We ran HSE06 on r2SCAN geometries on an O atom (bonded to 2 In and 1 Ga; 3.04 Å from the defect) at an O vacancy holding one H (charge -1; as H on metal; the missing O was bonded to 2 In and 2 Ga; nearest metals In at 1.9 Å, Ga at 1.9 Å, Ga at 2.1 Å, In at 2.6 Å and Ga at 3.5 Å) in amorphous In-Ga oxide (In:Ga = 2:1) (remark: such values missed their lab check; a learned potential made the glass; metals trap two of the electrons, and in HSE06 such forms are almost never as stable as charge +1) and found that its ¹⁷O quadrupolar coupling constant C_Q is 5.23 MHz.
When N incorporated on the O sublattice (N_O) in theta-aluminium oxide (on O bonded to 4 Al at 1.93 Å on average, magnetization 1 μB per cell at charge 0 and 0 μB per cell at charge -1, not the lowest-energy form at charge 0) is calculated with DD-r2SCAN (remark: such values missed their lab check), the emission FWHM at 0 K for electron capture in charge state 0 is 0.81 eV and the emission linewidth at 0 K for hole capture by the -1 charge state is 0.74 eV.